Computed values

According to r²SCAN, Ca5Cu2N4 [#130] has a N quadrupolar coupling constant CQ (absolute value) of 1.33 MHz and a highest ν_NQR(N) of 1.15 MHz.

According to r²SCAN, Sc2CO [#15] has an unscreened plasma frequency of 0.74 eV, an rms band velocity at the Fermi level of 3.16 ×10⁵ m/s, a ρλ of 303 ×10⁻¹⁶ Ω m², a ħω_p,min of 0.65 eV, a maximum Drude plasma frequency of 0.86 eV and a best-axis ρλ of 234 ×10⁻¹⁶ Ω m².

According to HSE06, Tl2PdBrCl3 [#38] has a theoretical direct band gap of 2.49 eV, a theoretical electronic band gap Eg with SOC included of 1.71 eV and a theoretical lowest direct bandgap including spin-orbit interaction of 2.45 eV.

At the r²SCAN level, DyFe4Al8 [#139] shows a 5d orbital population per Dy atom (occupied states) of 2.5, a band center ε_5d − EF of occupied Dy states of -2.60 eV, a 3d orbital population per Fe atom (occupied states) of 6.9, a band center ε_3d − EF of occupied Fe states of -2.28 eV, a 3p orbital population per Al atom (occupied states) of 2.3 and a band center ε_3p − EF of occupied Al states of -3.82 eV.

At the r²SCAN level, Ba3BiHf2O9 [#164] shows a mean Ba Bader volume of 23.1 Å^3, a mean Bi Bader volume of 14.1 Å^3, a mean Hf Bader volume of 9.8 Å^3 and a mean O Bader volume of 14.1 Å^3.

At the r²SCAN shifted to the HSE06 gap + spin-orbit coupling level, La3BiO4Cl4 [#38] shows a direct absorption edge (α = 1 μm⁻¹) of 4.57 eV, a theoretical offset of the absorption onset above the band gap of 0.16 eV, a direct absorption edge (α = 10 μm⁻¹) of 4.63 eV, a direct contribution to the absorption coefficient at 589 nm of 0.00 per μm and an ideal PCE at 0.5 μm absorber thickness (direct transitions only) of 0.0 %.

According to r²SCAN, Ni6SnSe2 [#107] has an EFG tensor eigenvalue Vzz for Sn of -1.72 ×10²¹ V/m² and a Sn quadrupolar asymmetry parameter ηQ of 0.02.

At the r²SCAN level, Mg4AgZn [#97] shows an unscreened Drude ħω_p of 6.74 eV, a lowest bare plasma energy over all polarisations of 6.38 eV, a lowest plasmon energy of 10.45 eV, a Q_LSP (−ε′/ε″) at 633 nm of 2.5, a solar absorptance at zero transmittance of 15 % and a visible light transmittance of a 10 nm film of 25 %.